When Ga₄BPAs₄ (Imm2, orthorhombic) is calculated with GW (G₀W₀@r2SCAN), the calculated energy gap is 0.93 eV.
We ran GGA-PBEsol on In₃GaAs₃Bi (P4/mmm, tetragonal) and found that its calculated energy gap is 0.00 eV.
When LiAsO₂ (P2₁/m, monoclinic) is calculated with r2SCAN+D3(BJ), the mean atomic volume is 12.7 A^3/atom.
When Ba₂HfOS₃ (Immm, orthorhombic) (biaxially strained by +0.5% in the (001) plane) is calculated with GGA-PBEsol, the calculated minimum vertical band gap is 1.616 eV.
We ran PET-OMat-S (machine-learned potential) on Ag2CuSnTe4 (C2) and found that its mean atomic volume is 31.7 A^3/atom.
We ran GGA-PBEsol on NbV₂Ge₂Si₄ (Fmm2, orthorhombic) (remark: without LO-TO splitting) and found that its highest phonon wavenumber at q = 0 (without LO–TO splitting) is 364 cm⁻¹.
When Co₅AlCu (I4mm, tetragonal) (biaxially strained by +0.8% in the (001) plane) is calculated with r2SCAN meta-GGA, the average DOS within approximately ±0.2 eV of the Fermi level is 0.599 states/eV per atom, the electron spin polarization in an energy window around EF is -54.57 % and the largest on-site spin moment is 1.915 μB.
When Ga₄SnSb₂Se (I-42m, tetragonal) is calculated with GGA-PBEsol, the calculated energy gap is 0.00 eV.
We ran PET-OMAD-S (machine-learned potential) on SrGa₂ (P6/mmm, hexagonal) and found that its mean atomic volume is 25.0 A^3/atom.
We ran MACE-MPA-0 (machine-learned potential) on alpha-B₂O₃ (P3₁21, trigonal) (+3% strain along [0001], no Poisson relaxation) and found that its strain-induced change in total energy is 0.618 meV atom⁻¹ and its longitudinal stress in uniaxial tension (+) or compression (−) is 0.620 GPa.
We ran HSE06 hybrid DFT on WTi₂O₆ (P-31m, trigonal) and found that its magnetic moment per atom is 0.22 μB per atom.
We ran r2SCAN meta-GGA on Yb₃InC (Pm-3m, cubic) (-1.5% uniaxial deformation along [111]) and found that its crystallographic density Dx is 8.755 g/cm3 and its average Poisson strain is 0.447 %.
We ran MACE-MPA-0 (machine-learned potential) on KLuTe₂ (P6₃/mmc, hexagonal) and found that its stiffness matrix element C44 is 13.27 GPa, its Poisson's ratio from the Hill-averaged bulk and shear moduli is 0.254, its longitudinal wave speed cL in a polycrystal is 2.884 km/s, its S-wave velocity of the polycrystalline material is 1.656 km/s and its elastic Debye temperature θD is 167.2 K.
We ran SevenNet-l3i5 (machine-learned potential) on Pt₂Si₃ (P6₃/mmc, hexagonal) (biaxially strained by +3% in the (10-10) plane) and found that its mean atomic volume is 16.4 A^3/atom.
We ran PBEsol+DMFT on Nb₃Hf₃GeSi₂ (P-62m, hexagonal) and found that its maximum long-time d-shell magnetic moment in the paramagnetic phase is 0.064 μB, its maximum instantaneous local moment of a d shell is 1.710 μB and its quasiparticle mass renormalization is 1.063.
We ran HSE06 hybrid DFT on Al₃B₃Sb₄As₂ (P3m1, trigonal) (ε_biax = -2.4% in the (0001) plane, all other strains zero) and found that its calculated energy gap is 0.00 eV.